Calculations on the initial uptake of MoCl5 after the inhibitor aniline (100 Pa; a layer with a one-molecule gap in each cell wherever it stays) on bare Mo(110) versus β-Si3N4(0001) with 6.0 OH and 6.0 NH per nm² (precursor partial pressure 10 Pa) with transition-state theory on r2SCAN+rVV10 (no better than guessing on published processes) (remark: this method missed its lab check on sticking probabilities; first steps on ideal surfaces, not a film's selectivity; the limits are for a further step that takes 1 s or no time; the slab has a lower form; this approach missed its lab check on selectivity; uptake on Mo(110) may be too high; uptake on hydroxylated Si3N4 may be too high) yield a lower-bound log₁₀ uptake-rate ratio, Mo(110)/hydroxylated Si3N4, at 250 °C of 0.0 and an upper-bound log₁₀ uptake-rate ratio, Mo(110)/hydroxylated Si3N4, at 250 °C of 4.8.